{"compound": "ordered Hf0.5Ti0.5MoC2", "space_group": "C2/m", "system": "(010) facet, 7.8 Å film", "method": "DFT (r2SCAN)", "electronic density of states near the Fermi level (within about 0.2 eV) [states/eV per atom]": 0.538}
{"compound": "Ti3Nb2N5 (titanium niobium nitride)", "space_group": "I4/mmm", "system": "(110) facet, 4.3 Å film", "method": "PET-OMAD-S (machine-learned potential)", "surface energy σ [J/m2]": 1.19}